indium aluminum antimonide (InAl4Sb5) in No. 119, neutral vacant antimony site (Va_Sb) (site 3 of 3), supercell size: 30 atoms, reference: pure elements by PBEsol → ΔEf 3.36 eV